Computed values

When fluorite-type PtSn2 (biaxial ε_∥ = +1.2%, (110) plane) is calculated with SCAN, the electronic DOS in a window of about ±0.2 eV centered on the Fermi energy is 0.311 states/eV per atom and the average v_F is 8.936 10⁵ m/s.

When MnPt5 (space group Cmmm, #65) is calculated with r2SCAN, the electronic DOS in a window of about ±0.2 eV centered on the Fermi energy is 0.775 states/eV per atom, the electron spin polarization in an energy window around E_F is 21.05 % and the maximum local spin moment is 4.165 Bohr magnetons.

When Al3ScO6 (space group R-3, #148) is calculated with r2SCAN, the formation energy per atom is -3.22 eV per atom.

We ran PBEsol on MgHg2ZnTe4 (space group P-4m2, #115) (in the unit cell of CdHg2ZnTe4) and found that its min. optical phonon freq. at Γ (imag. as negative) is 23.26 1/cm.

We ran BEEF-vdW on Ag2SnSeTe2 (space group Cmc21, #36) (remark: doubtful: it includes the strain energy of another functional's geometry) and found that its formation energy per atom is -0.14 eV per atom.

When AgHg2AlSe2S2 (space group Cm, #8) is calculated with MS0 (remark: doubtful), the direction-averaged hole mass m_h (harmonic mean) is 0.254 m0.

When Cd3SSe2 (space group I-4m2, #119) is calculated with PBEsol, the formation energy per atom is -0.59 eV per atom.

When SrRuRhSi2 (space group I-4m2) is calculated with PBEsol, the resistivity–mean free path product in the basal plane is 20.02 10⁻¹⁶ Ω m², the product of resistivity and electron mean free path along the c direction is 11.63 10⁻¹⁶ Ω m², the VRH Poisson's ratio is 0.208, the speed of sound (longitudinal, polycrystalline) is 5.507 km/s, the polycrystalline shear wave velocity is 3.343 km/s and the θ_D from elastic constants is 423.0 K.

When Sr2Zn3NiSi4N2 (space group C222, #21) is calculated with rVV10, the electronic DOS in a window of about ±0.4 eV centered on the Fermi energy is 0.252 states/eV per atom.

We ran SevenNet-l3i5 (machine-learned potential) on Ti2RhPtGa2 (space group P-6m2, #187) and found that its bulk modulus K is 171 GPa.

We ran PBEsol+D3(BJ) on Ag2Hg2P2Se7S (space group P1, #1) (remark: doubtful: it includes the strain energy of another functional's geometry) and found that its formation energy per atom is -0.08 eV per atom.

When RuO4 (space group I-42m) (at 6 GPa) is calculated with vdW-DF3-opt2, the computed min. direct gap is 1.998 eV.

We ran SevenNet-l3i5 (machine-learned potential) on Mg2HgZn3O6 (space group P3m1) and found that its atomic volume is 13.2 Å³/atom.

When Cu2MnSiSe4 (space group I-42m, #121) (biaxial ε_∥ = +0.8%, (001) plane) is calculated with PBEsol, the atomic volume is 21.1 Å³/atom.

We ran r2SCAN on Ba3Mn2S6 (space group I4/mmm, #139) and found that its formation energy per atom is -1.78 eV per atom.

When LaCu2Ga3 (space group P6/mmm, #191) is calculated with MACE-MPA-0 (machine-learned potential) (remark: without LO-TO splitting), the highest Γ-point phonon frequency is 213 1/cm.

We ran LDA on NiRhF6 (space group R-3, #148) (biaxial ε_∥ = -1.2%, (0001) plane) and found that its electronic DOS in a window of about ±0.2 eV centered on the Fermi energy is 0.881 states/eV per atom, its electron spin polarization in an energy window around E_F is -32.64 % and its maximum local spin moment is 1.625 Bohr magnetons.

We ran BEEF-vdW on HfTiAuCu (space group P4mm, #99) and found that its electronic DOS in a window of about ±0.4 eV centered on the Fermi energy is 0.573 states/eV per atom.

We ran r²SCAN50+SOC on calcium titanate (CaTiO3) (space group Imma, #74) (in the unit cell of CaSnO3) and found that its computed min. direct gap is 6.809 eV. Experiment gives unstrained CaTiO3 (orthorhombic perovskite, Pnma) a smallest direct gap of 3.5 eV (Gamma-Gamma, approximate).

When BaSrZn2O2S2 (space group P3m1, #156) is calculated with PBEsol, the min. optical phonon freq. at Γ (imag. as negative) is 54.73 1/cm, the average electronic part of the relative permittivity is 5.034, the isotropically averaged refractive index n(λ → ∞) is 2.244 and the double refraction (n_e − n_o) is -0.221.

We ran LDA on Y2LuAlS6 (space group R3) and found that its atomic volume is 21.5 Å³/atom.

We ran PBEsol on Ti2N2O (space group Cmc21, #36) (remark: without LO-TO splitting) and found that its highest Γ-point phonon frequency is 870 1/cm.

We ran PBEsol on Ni3In (space group P63/mmc, #194) and found that its net magnetic moment μ is 0.12 μ_B/atom.

When Fe3PbSn2 (space group P6/mmm, #191) is calculated with PBEsol (remark: not the ground state), the elastic constant C13 is 50.46 GPa, the elastic constant C33 is 203.2 GPa, the elastic constant C44 is 53.96 GPa, the maximum local spin moment is 1.976 Bohr magnetons, the VRH Poisson's ratio is 0.274 and the speed of sound (longitudinal, polycrystalline) is 4.395 km/s.

When Bi3SbO8 (space group P-1, #2) is calculated with MACE-MPA-0 (machine-learned potential), the atomic volume is 15.0 Å³/atom.

When MgNa2SnSSe3 (space group Cm, #8) is calculated with PBEsol, the Hill-averaged shear modulus G_H is 5.61 GPa, the aggregate Young's modulus Y (VRH) is 15.88 GPa, the VRH Poisson's ratio is 0.414, the speed of sound (longitudinal, polycrystalline) is 3.397 km/s and the polycrystalline shear wave velocity is 1.300 km/s.

When SnSi5C6 (space group P3m1, #156) is calculated with GFN1-xTB (tight binding), the m_e* is 0.83 m0.

We ran r2SCAN on Pb2CdS2Se (space group P-3m1, #164) (at a pressure of 3 GPa) and found that its min. optical phonon freq. at Γ (imag. as negative) is 52.88 1/cm, its isotropic average of the lattice thermal conductivity tensor at room temperature is 1.329 W/m·K, its κ_lat ⊥ c at room temperature is 1.251 W/m·K, its c-axis lattice thermal conductivity at room temperature is 1.485 W/m·K and its direction-averaged lattice contribution to the thermal conductivity at room temperature with every element isotopically pure is 1.331 W/m·K.

We ran HISS on HfIr3 (space group Pm-3m) (+0.75% shear strain between [001] and [110]) (remark: without LO-TO splitting) and found that its highest Γ-point phonon frequency is 188 1/cm.

When Ag2CdGeS4 (space group I-42m, #121) (uniaxial [100] strain of +1%) is calculated with PBEsol (remark: without LO-TO splitting), the highest Γ-point phonon frequency is 363 1/cm.

We ran SCAN on Ti3Au (space group P4/mmm, #123) (biaxial ε_∥ = +1%, (001) plane) and found that its computed E_g is 0.00 eV. When unstrained Ti3Au (A15, Pm-3n) is measured, the band gap is 0 eV (a metal, no gap).

We ran r2SCAN on Al2B2N2SbAs (space group Cm, #8) and found that its min. optical phonon freq. at Γ (imag. as negative) is 90.65 1/cm.